Simulation summary

ScFeC2 in P4/nmm, (100) surface, 5.0 Å film by HSE06 (remark: doubtful: the k-mesh, or the interpolation on it, may be too coarse) => work function Φ 3.55 eV
RhCu5Al6 in Cmmm, (010) surface, 12.6 Å film by GAM => work function Φ 4.56 eV
yttrium ruthenium fluoride Y2RuF2 in I4/mmm, (101) slab, thickness t = 13.5 Å by PBEsol => work function Φ 3.61 eV
Ti2NiAl3, (10-10) film, about 9 Å thick (on the ordered crystal's own axes) by HSE06 (remark: doubtful) => work function Φ 4.05 eV